Simulation summary

- GaN(10-10), with one F on each top Ga and one H on each top N, etch step *GaF + *N + HF(g) + HF(g) → *GaF-F + *N-H + HF(g) (HF splitting its H-F bond over GaF and N, with a second HF as the proton's relay), 0.99 nm² cell: r2SCAN+rVV10 zero-point contribution to the pre-reaction co-adsorption energy of the two molecules 0.16 eV, change in zero-point energy from isolated reactants to isolated products 0.11 eV
- β-Si3N4(0001) with 6.0 NH2 and 6.0 NH per nm², etch step (*N)2(*NH)Si(NH2) + HCl(g) + H2O(g) → (*N)2(*NH)SiCl + H2O(g) + NH3(g) (HCl replacing NH2, with H2O as the proton's relay), 1.50 nm² cell: r2SCAN+rVV10 (remark: a proton is already shared or passed in the adsorbed state) zero-point energy correction to the co-adsorption energy of the reactant pair before reaction 0.27 eV
- TiN(111) surface with every next-layer N site occupied by NH, reaction N-TiCl3* + NH3 + NH3 → N-TiCl2(NH2)* + NH3·HCl (co-reactant's ligand exchange; following N-H* + TiCl4 → N-TiCl3* + HCl; the grafted Ti is bonded to one N and two NH of the surface), 0.93 nm² simulation cell: r2SCAN+rVV10 zero-point correction to the co-adsorption energy of both molecules before reaction 0.15 eV
- Ge(100)-(2×1) with mixed SH/H termination, one SH and one H on every dimer, all SH on a common side of the row, etch step (*Ge)2(*GeH)Ge(SH) + HF(g) + HF(g) → (*Ge)2GeF(SH) + *GeH2 + HF(g) (HF breaking the Ge-Ge dimer bond, with a second HF as the proton's relay), one Ge atom whose starting neighbours are S at 2.26, Ge at 2.45, Ge at 2.46 and Ge at 2.50 Å, A = 1.28 nm²: r2SCAN+rVV10 zero-point energy correction to the co-adsorption energy of the reactant pair before reaction 0.13 eV, change in zero-point energy from the separated reactants to the separated products 0.01 eV